1. Sc5RuAl4 (P4/mmm): DFT (r2SCAN) plasma energy ħω_p 3.19 eV, r.m.s. Fermi speed 4.44 ×10⁵ m/s, ρλ 22.9 ×10⁻¹⁶ Ω m², ħω_p,min 2.99 eV, maximum Drude plasma frequency 3.28 eV, ρλ along the most favorable axis 21.7 ×10⁻¹⁶ Ω m²
2. monoclinic C8H9N3O3 (P21, No. 4): r²SCAN+rVV10 VB1–VB2 splitting 0.27 eV
3. Sc2MgGa9 (P4/mmm): DFT (r2SCAN) 3d-projected electron count per Sc site in the occupied bands 2.1, normalized first moment of the occupied Sc 3d projected density of states about EF -2.34 eV, 4s-projected electron count per Ga site in the occupied bands 1.2, normalized first moment of the occupied Ga 4s projected density of states about EF -6.24 eV, 4p-projected electron count per Ga site in the occupied bands 2.1, normalized first moment of the occupied Ga 4p projected density of states about EF -3.96 eV
4. hexagonal Ir3TmB2 (P6/mmm, No. 191): DFT (r2SCAN) 5d-projected electron count per Tm site in the occupied bands 2.1, normalized first moment of the occupied Tm 5d projected density of states about EF -3.37 eV, 5d-projected electron count per Ir site in the occupied bands 7.8, normalized first moment of the occupied Ir 5d projected density of states about EF -3.80 eV, 2p-projected electron count per B site in the occupied bands 2.5, normalized first moment of the occupied B 2p projected density of states about EF -5.19 eV